{"formula": "Sr2Th3Hf5N10", "sg": "C2/m", "xc": "DFT (r2SCAN)", "remark": "with spin-orbit coupling", "energy above competing phases [meV/atom]": 41}
{"formula": "Hg2V7", "sg": "I4/mmm", "xc": "DFT (r2SCAN)", "magnetic moment [μB/atom]": 0.00}
{"formula": "NbOsSi", "sg": "Pnma", "case": "(110) surface", "xc": "DFT (r2SCAN)", "work function [eV]": 4.37}
{"formula": "Ca24CuMg7O32", "sg": "Fmmm", "xc": "PBE0", "remark": "the magnetic order is undecided", "magnetic moment [μB/atom]": 0.02}
{"formula": "YSc2Ge6SbTe12", "sg": "C2/m", "case": "(101) surface", "xc": "r2SCAN+rVV10", "surface energy [J/m2]": 0.45}
{"formula": "ScFeGe2", "sg": "Pbam", "xc": "DFT (r2SCAN)", "largest atomic moment [μB]": 2.39, "magnetisation [T]": 0.00, "size of the spin polarisation at Fermi level [%]": 0.00, "lead of parallel spins over the best other order [meV per magnetic atom]": -33}
{"formula": "Cl38FHK8PbSn7Sr8", "sg": "P1", "xc": "DFT (r2SCAN)", "calculated band gap [eV]": 3.53}
{"formula": "Hf3SnS8", "sg": "P-3m1", "xc": "r2SCAN+rVV10", "volume [Å³/atom]": 22.7}